Calculated properties

| Crystal | Space group | Theory | Electron MFP at room temperature from r²SCAN [nm] |
|---|---|---|---|
| Sc5O5N | C2/m, monoclinic | phonons alone in r2SCAN, at 300 K | 8.6 |